Al2AsP (P-4m2)
functional: r2SCAN
frequency of the highest phonon mode: 462 1/cm
frequency of the highest longitudinal optical (LO) mode at the Γ point: 462 1/cm
first moment of the normalized phonon density of states: 273 1/cm
θD (from mean phonon frequency): 524 K
widest phononic band gap: 48 1/cm
zero-point energy correction: 50.8 meV per atom

ZnGa₂Se₂S₂ (#5)
functional: r2SCAN
frequency of the highest phonon mode: 367 1/cm
frequency of the highest longitudinal optical (LO) mode at the Γ point: 367 1/cm
first moment of the normalized phonon density of states: 192 1/cm
θD (from mean phonon frequency): 369 K
widest phononic band gap: 29 1/cm
zero-point energy correction: 35.8 meV per atom